Compound & Symmetry & System & Functional & Wavenumber below which vibrational modes carry 50% of the heat current [cm^-1] & Wavenumber below which vibrational modes carry 90% of the heat current [cm^-1] \\
\hline
SrPdF4 & I4/mcm & at 300 K & r2SCAN & 48 & 120 \\